First-principles data

1. SrLaCu$_{4}$ [Immm]: r2SCAN meta-GGA net spin moment 0.0 μ_B/atom
2. Ce5Sn3 [I4/mcm], (301) surface: r2SCAN+rVV10 surface formation energy 1.1 J/m2